Within DFT (r2SCAN), HfTi5C3N3 in Pm (+1.5% shear strain between [001] and [010]) is found to have an average DOS within approximately ±0.4 eV of the Fermi level of 0.306 states/eV per atom. Within RPBE, Mg10AlAs in Amm2 (+2.4% uniaxial strain along [010], other dimensions held) is found to have an average DOS within approximately ±0.4 eV of the Fermi level of 0.385 states/eV per atom. Within LAK, Ru4PdNi3Si4 (ruthenium palladium nickel silicide) in No. 6 (uniaxial [010] strain of -0.5%) is found to have an average DOS within approximately ±0.4 eV of the Fermi level of 0.647 states/eV per atom. Zr2CN in Imma was studied in WC, where its average DOS within approximately ±0.4 eV of the Fermi level equals 0.254 states/eV per atom.